First-principles data

Ta₂Nb₄AsP₅ (Cm, monoclinic); PBEsol+DMFT; maximum dynamically screened moment of a d shell in the paramagnetic state 0.069 μ_B; maximum equal-time d-shell moment 1.720 μ_B; quasiparticle mass enhancement 1.053
MnCo (Pm3̄m, cubic), biaxial ε_∥ = +3.6%, (110) plane; PBEsol+DMFT; maximum dynamically screened moment of a d shell in the paramagnetic state 3.357 μ_B; maximum equal-time d-shell moment 3.559 μ_B